Crystal	Symmetry	Case	Theory	Remark	Result	lab value
hcp titanium	-	-	r2SCAN	-	volumetric mass density 4.59 g cm⁻³; energy relative to competing phases 22 meV atom⁻¹; energy of cohesion 4.67 eV per atom; D(E$_F$) 0.81 per eV per atom	density 4.5 g/cm³ (298 K), cohesive energy 471 kJ/mol (atomisation enthalpy)
lead iodide (PbI$_2$)	Cccm	-	r2SCAN+rVV10	-	E$_{form}$ -0.70 eV per atom	PbI2 (trigonal, P-3m1): formation enthalpy -175.5 kJ/mol (298 K)
PdPt$_2$RhSe$_4$I$_2$F$_2$	Pm	-	rev-vdW-DF2	-	V/N 22.3 Å3/atom	-
CdZnSn2O6	Ibca	-	r2SCAN	-	E$_{form}$ -1.64 eV per atom	-
CuFe$_3$O$_6$ (copper iron oxide)	R3	-	r2SCAN+U	-	net magnetization 0.30 μB/atom	-
AlB2-type niobium diboride	-	-	r2SCAN	-	shear modulus G 212 GPa; modulus of elasticity 514 GPa	Young's modulus 630 GPa
Cd2InSbO6	R3	interstitial He	r2SCAN	in a cell of 20 atoms	binding energy (BE) of one additional He atom -0.84 eV; volume occupied by a single inserted He atom 4.0 Å3	-
Na$_2$Co$_5$O$_{10}$ (sodium cobalt oxide)	P$\bar{1}$	-	r2SCAN+U+rVV10	-	min(E$_{non}$-FM) − E$_{FM}$ -17.7 meV per magnetic atom	-
CaMnSiO5	C2/c	-	B3LYP	-	calculated VBM–CBM gap 3.43 eV	-
GaAlSb$_2$ (gallium aluminum antimonide)	I$\bar{4}$2d	-	HSE06	-	calculated VBM–CBM gap 1.42 eV	-
Pb$_{15}$RhS$_{32}$ (lead rhodium sulfide)	P1	(1$\bar{1}$0) facet	r2SCAN	-	E$_{surf}$ 0.29 J/m^2	-
Cs$_2$AsSe$_2$	C2/m	-	HSE06+D3	-	E$_{form}$ -0.97 eV per atom	-